Calculated properties

Hf1 O15 Pb5 V4 [Pmm2, No. 25] was studied in r²SCAN, where its net magnetic moment μ equals 0.00 μ_B/atom.